hydroxylated m-HfO<sub>2</sub>(-111) with 2.3 terminal and 2.3 bridging OH groups per nm², band of the C-C stretch of CH bonded to two C (mixed with the bend of CH bonded to two C; the highest in wavenumber of 3 such; 2 modes per cell) at the reacting site after the step OH* + aniline → NHPh* + H2O, 1.3 nm² cell / r2SCAN+rVV10 (remark: the product may have lower forms) / bond length averaged over the stretching bonds: 1.395 Å / Cartesian harmonic force constant k coupling the two atoms along their bond: 31.5 eV/Å² / fraction of the band's vibrational character from the assigned motion: 60 %
gas-phase reaction BiH2(NMe2) → BiH + HNMe2 / transition-state theory on CCSD(T)//PBE0-D3(BJ) (remark: not checked against measurements; the products need a change of spin) / log10 k∞ (s⁻¹) at 200 °C: -1.6 / log10 k∞ (s⁻¹) at 300 °C: 1.0 / log10 k∞ (s⁻¹) at 400 °C: 2.8
homogeneous gas reaction in which IrH(CO)<sub>3</sub> oxidatively adds NH<sub>3</sub> to afford IrH<sub>2</sub>(NH<sub>2</sub>)(CO)<sub>3</sub> / ωB97X-D3(BJ) / entropy of reaction at 298 K and 1 bar: -142.8 J/(mol K) / zero-point energy correction to the reaction enthalpy: 5.6 kJ/mol
β-Si<sub>3</sub>N<sub>4</sub>, interstitial H, net spin 0 μB at charge +1 and 1 μB at charge 0, in a metastable form at charge 0 / HISS (remark: one charge is never the lowest (negative U)) / ΔQ in the one-dimensional configuration coordinate diagram (+1/0): 2.02 amu^½ Å / largest single-atom relaxation between charge states +1 and 0: 0.19 Å
amorphous InGaZnO4 (cooled at 270 K/ps), In atom (bonded to 6 O; 3.64 Å from the defect) at interstitial H (charge -1; as H on metal; nearest metals In at 1.8 Å, In at 1.9 Å, In at 2.6 Å, Zn at 3.2 Å and In at 3.6 Å) / r2SCAN meta-GGA (remark: such values missed their lab check, which had only other elements; a learned potential made the glass; usually not the lowest form at this charge) / nuclear quadrupole interaction constant C_Q(¹¹⁵In): -118 MHz / electric-field-gradient (EFG) asymmetry η: 0.68
beta-Ga<sub>2</sub>O<sub>3</sub> [C2/m], S on the O site complexed with an O interstitial, charge 0, on the O site with 3 Ga at 1.84 to 1.94 Å, atom: S with 1 O at 1.55 Å and 3 Ga at 2.25 to 2.30 Å, part of the defect / r2SCAN ΔSCF (remark: such values missed their lab check, which had only other elements) / S 2p core-level binding energy shift relative to substitutional S on the O site in charge state 0: 2.51 eV / S 2p initial-state CLS vs. S_O (q = 0): 2.35 eV / core-hole screening contribution to the S 2p binding-energy shift with respect to substitutional S_O with charge 0: 0.16 eV
interfacial B in the Rh(111)/SiO<sub>2</sub>(0001) coincidence interface (crystalline SiO<sub>2</sub>, α-quartz structure, O-terminated), one solute atom per 0.81 nm², matched at 13:4 surface cells, rotated by 13.9°, SiO2 strained by -1.5% and -1.5% / RPBE (remark: not checked against measurements; an idealized interface, with no sites tried inside the SiO2) / segregation energy at the most stable site, relative to an interstitial site in bulk Rh (negative = favorable segregation): -1.91 eV
Cu (111), bare, (cyclopentadienyl)tris(dimethylamido)hafnium adsorbed on a full inhibitor layer of pyrrole (bound by pyrrole → C4H4N* + ½ H2; 4.0 per nm²), less one molecule per cell,, 1.48 nm² cell, gas at 10 Pa / transition-state theory on rev-vdW-DF2//r2SCAN+rVV10 (remark: not checked against measurements; with estimated vibrations) / log10 θ<sub>eq</sub> of the intact molecule at 250 °C, neglecting reactions: -6.9
an isolated pair of neutral He and Xe atoms, lowest electronic state found, relative to the separate atoms / scalar-relativistic r2SCAN (remark: this method missed its lab check on noble gases' repulsion below 80 eV) / E<sub>int</sub> at R = 0.35 Å: 659.9 eV / E<sub>int</sub> at R = 0.4 Å: 479.6 eV / E<sub>int</sub> at R = 0.45 Å: 360.7 eV / E<sub>int</sub> at R = 0.5 Å: 277.9 eV / E<sub>int</sub> at R = 0.6 Å: 171.0 eV / E<sub>int</sub> at R = 0.7 Å: 108.0 eV
the reaction Ni(dmap)2* + H* → Ni(dmap)* + Hdmap* on Si-terminated NiSi2(111), Hdmap: 1-dimethylamino-2-propanol, dmap: 1-dimethylamino-2-propoxide / harmonic transition-state theory on rev-vdW-DF2 (remark: this method missed its lab check on barriers; the path may rise further; only an estimate, as no saddle converged) / log10 k<sub>fwd</sub> (s⁻¹ per site, unit coverages) at 200 °C: -1.4 / log10 k<sub>fwd</sub> (s⁻¹ per site, unit coverages) at 300 °C: 1.0 / log10 k<sub>fwd</sub> (s⁻¹ per site, unit coverages) at 400 °C: 2.7 / common logarithm of the rate constant of the back reaction in s⁻¹ per site, at 300 °C and unit coverages: -19.8
α-Al<sub>2</sub>O<sub>3</sub> [R-3c], Cu on the Al site, charge +1, spin 1/2, about C1 symmetry, nucleus: O with 3 Al at 1.88 to 1.98 Å and 1 Cu at 1.99 Å, 1.99 Å from the atom with the most spin / r2SCAN on HSE06 geometries (remark: in a test radical the isotropic part was over 25% off the all-electron value) / ¹⁷O A<sub>iso</sub>: -47.3 MHz / uniaxial hyperfine constant b of the oxygen-17 nucleus (A∥ = a + 2b): -29.1 MHz
non-crystalline In-Zn oxide of metal composition In:Zn = 2:1, O atom (neighbours In at 2.01 Å (which has 4 O), In at 2.07 Å (6 O), In at 2.14 Å (5 O)), defect-free, quenched sample 2 / r2SCAN meta-GGA (remark: not checked against measurements; a learned potential made the glass) / initial-state oxygen 1s core-electron binding energy minus its mean value in the film without defects: -0.14 eV
splitting of chemisorbed CH<sub>3</sub>CHCH<sub>2</sub> into adsorbed CH<sub>3</sub>CHCH and a hydrogen adatom on Si-terminated CoSi<sub>2</sub>(111) / harmonic transition-state theory on optB88-vdW//rev-vdW-DF2 (remark: the same calculation in rev-vdW-DF2 missed its lab check on barriers; the saddle has no imaginary mode on a rigid slab) / base-10 logarithm of the forward reaction rate constant in s⁻¹ at 200 °C: 6.5 / base-10 logarithm of the forward reaction rate constant in s⁻¹ at 300 °C: 7.6 / base-10 logarithm of the forward reaction rate constant in s⁻¹ at 400 °C: 8.3 / common logarithm of the rate constant of the back reaction in s⁻¹ per site, at 300 °C and unit coverages: 3.8 / log10 of the reactive sticking probability at 300 °C: -5.9
polar orthorhombic (Pca21) ZrO2 with Se on 6.25% of the anion sites, stress-free, Zr32O60Se4 cell / HSE06 hybrid DFT / average clamped static dielectric constant: 29.0 / static dielectric constant along the long a axis at fixed strain: 24.7 / static dielectric constant along b at fixed strain: 27.3 / static k value along the polar c axis at fixed strain: 35.1
non-crystalline In-Zn oxide of metal composition In:Zn = 1:3, O atom (neighbours Zn at 1.93 Å (which has 4 O), Zn at 2.00 Å (4 O), Zn at 2.07 Å (3 O), In at 2.10 Å (5 O); 2.45 Å from the defect) at an O vacancy holding one H (charge +1; as H on metal; the missing O was bonded to 3 In and 1 Zn; nearest metals Zn at 2.0 Å, In at 2.1 Å, In at 2.2 Å, In at 2.7 Å and Zn at 2.8 Å) / r2SCAN meta-GGA (remark: such values missed their lab check; a learned potential made the glass) / ¹⁷O QCC (C_Q): 1.61 MHz / electric-field-gradient (EFG) asymmetry η: 0.57
CH2CHCH adsorbed on Rh(211) / r2SCAN+rVV10//rev-vdW-DF2 (remark: the same calculation in rev-vdW-DF2 missed its lab check; the slab's lower magnetic state isn't used) / ΔE<sub>f</sub> [CH<sub>4</sub>(g)/H<sub>2</sub>(g) reference]: 2.20 eV